α-cristobalite SiO$_{2}$(101) slab with single (Q3) silanols at a coverage of 4.9 nm⁻², C atom (in C13H17HfO4; bonded to O and 3 C) of the adsorbed product of the step O-Hf(MeCp)2(OMe)* + O3 → O-Hf(MeCp)(OMe)(MeCpO3)* (earlier: Hf(MeCp)2Me(OMe) binds at O-H and loses Me as CH4), coverage 0.61 per nm² by PBEsol ΔSCF on r2SCAN+rVV10 geometries (remark: its lab check passed, but had no case like this; the product may have lower forms) -> C 1s XPS peak position on a binding-energy scale zeroed at the adsorbate-free surface's vacuum level and calibrated with one measured line 292.16 eV
bare (0001)-oriented ruthenium surface, C atom (bonded to 3 H and F) of intact adsorbed CH3F, coverage 0.99 per nm² by r2SCAN ΔSCF on r2SCAN+rVV10 geometries (remark: its lab check passed, but had no case like this) -> binding energy E$_{b}$ of the carbon 1s level with respect to the Fermi energy after calibration to one experimental line 286.78 eV
clean β-Si$_{3}$N$_{4}$(0001) slab, C atom (in C5H7O2; bonded to H and 2 C, and to Si of the surface) of reacted acetylacetone (enol) (split into C5H7O2 (on N and Si) and H (on N)), coverage 0.67 per nm² by r2SCAN ΔSCF on r2SCAN+rVV10 geometries (remark: its lab check passed, but had no case like this; the surface is metastable, as it has a lower form; other products may be lower) -> C 1s XPS peak position on a binding-energy scale zeroed at the adsorbate-free surface's vacuum level and calibrated with one measured line 289.80 eV
bare (110)-oriented tungsten surface, C atom (bonded to 2 H, C and S) of intact adsorbed HexSH, coverage 0.88 per nm² by r2SCAN ΔSCF on r2SCAN+rVV10 geometries (remark: its lab check passed, but had no case like this; at best metastable, as a reacted form is lower) -> binding energy E$_{b}$ of the carbon 1s level with respect to the Fermi energy after calibration to one experimental line 285.00 eV
hydroxylated monoclinic HfO$_{2}$ (-111) facet with 2.3 terminal OH and 2.3 μ-OH groups per nm², C atom (in C7H9Ru; bonded to 3 C and Ru) of the adsorbed product of the step O-H* + Ru(EtCp)(dmpd) → O-Ru(EtCp)* + Hdmpd (dmpd = 2,4-dimethylpentadienyl), coverage 0.76 per nm² by HSE06 ΔSCF on r2SCAN+rVV10 geometries (remark: its lab check passed, but had no case like this; the product may have lower forms) -> C 1s XPS peak position on a binding-energy scale zeroed at the adsorbate-free surface's vacuum level and calibrated with one measured line 290.31 eV
clean α-Al$_{2}$O$_{3}$(0001) slab, C atom (bonded to 3 H and C; C-C 1.47 Å) of intact adsorbed acetylacetone (enol), coverage 0.73 per nm² by r2SCAN ΔSCF on r2SCAN+rVV10 geometries (remark: at best metastable, as a reacted form is lower) -> C 1s XPS peak position on a binding-energy scale zeroed at the adsorbate-free surface's vacuum level and calibrated with one measured line 291.10 eV
Si(100)-(2×1), with one H on each dimer atom, C atom (in C5H5Mg; bonded to H, 2 C and Mg; one of 5 alike) of the adsorbed product of the step Si-H* + MgCp2 → Si-Mg(C5H5)* + CpH, coverage 0.85 per nm² by PBEsol ΔSCF on r2SCAN+rVV10 geometries (remark: its lab check passed, but had no case like this; the product may have lower forms) -> C 1s XPS peak position on a binding-energy scale zeroed at the adsorbate-free surface's vacuum level and calibrated with one measured line 289.56 eV
bare (110)-oriented molybdenum surface, C atom (in C3H9Si; bonded to 3 H and Si) of the adsorbed product of the step SiHMe3 → SiMe3* + H*, coverage 0.89 per nm² by PBEsol ΔSCF on r2SCAN+rVV10 geometries (remark: its lab check passed, but had no case like this; the product may have lower forms) -> binding energy E$_{b}$ of the carbon 1s level with respect to the Fermi energy after calibration to one experimental line 283.85 eV
bare (111)-oriented iridium surface, C atom (in C4H10NSi; bonded to 3 H and C; one of 2 alike) of reacted SiH3(NEt2) (split into C4H10NSi (on Ir) and 3 × H (on Ir)), coverage 0.98 per nm² by PBEsol ΔSCF on r2SCAN+rVV10 geometries (remark: its lab check passed, but had no case like this; other products may be lower; the hole is probably overscreened in this small cell; a charge-transfer final state, so the main line may lie higher) -> binding energy E$_{b}$ of the carbon 1s level with respect to the Fermi energy after calibration to one experimental line 284.59 eV
clean RuAl(110), C atom (in CH3; bonded to 3 H, and to 2 Ru of the surface) of reacted AlMe2(OiPr) (split into C4H10AlO (on Al and Ru) and CH3 (on Ru)), coverage 1.00 per nm² by r2SCAN ΔSCF on r2SCAN+rVV10 geometries (remark: its lab check passed, but had no case like this; other products may be lower) -> binding energy E$_{b}$ of the carbon 1s level with respect to the Fermi energy after calibration to one experimental line 283.90 eV